- trirutile-type NiSb<sub>2</sub>O<sub>6</sub>: PET-OMat-S (machine-learned potential) (remark: without LO-TO splitting) ω<sub>max</sub>(Γ) 745 cm^-1
- AlCuFe (P4/nmm): PET-OMat-S (machine-learned potential) (remark: without LO-TO splitting) ω<sub>max</sub>(Γ) 316 cm^-1